Calculated properties

crystal, symmetry, functional, width of hyperbolic range [eV], mean interband ε2 from 800 to 2500 nm
Mg6IrZn, I4/mmm, DFT-r2SCAN, 0.00, 44
CaPd2Al, "R-3m, No. 166", DFT-r2SCAN, 0.39, 7.5
Al, "P-62m, No. 189", DFT-r2SCAN, 0.00, 114
Ni8AlP2, "Immm, No. 71", DFT-r2SCAN, 0.00, 48
ZrCu7In5, "Imm2, No. 44", DFT-r2SCAN, 0.00, 47
Lu3Ru2Cu, "P4/mmm, No. 123", DFT-r2SCAN, 0.00, 28
Mg5NiAg4, P4/mmm, DFT-r2SCAN, 0.00, 21
Ca2IrZn3, P63/mmc, DFT-r2SCAN, 0.00, 37
Ba2Au4Ge3Si, P-4m2, DFT-r2SCAN, 0.00, 27
HfTa4W, C2/m, DFT-r2SCAN, 0.00, 33
Rh5InAl4, "P4/mmm, No. 123", DFT-r2SCAN, 0.00, 25
Y4Pt3Cu, "Pmm2, No. 25", DFT-r2SCAN, 0.00, 33
Cu8ZnGe2, "Immm, No. 71", DFT-r2SCAN, 0.00, 46
BaMg5Cu2, Immm, DFT-r2SCAN, 0.00, 39
SrTaO3, "Pnma, No. 62", DFT-r2SCAN, 0.00, 0.21
Co5Si, "P4/mmm, No. 123", DFT-r2SCAN, 0.00, 41
ScTaC, "Pmmn, No. 59", DFT-r2SCAN, 0.08, 28
Ca2Pt4AlGe3, "P-4m2, No. 115", DFT-r2SCAN, 0.00, 41
Sr2InGe2, P4/mbm, DFT-r2SCAN, 0.00, 26
PrCo2B2C, "I4/mmm, No. 139", DFT-r2SCAN, 0.06, 30
Sr3Y3MgTe8, "R-3m, No. 166", r2SCAN+rVV10, 0.00, 0.36
BaPt2Zn2, "I4/mmm, No. 139", DFT-r2SCAN, 0.00, 26
Mg3Rh4Sn, "P4/mmm, No. 123", DFT-r2SCAN, 0.00, 19
La2Mg3Pd2Al, "Cm, No. 8", DFT-r2SCAN, 0.00, 37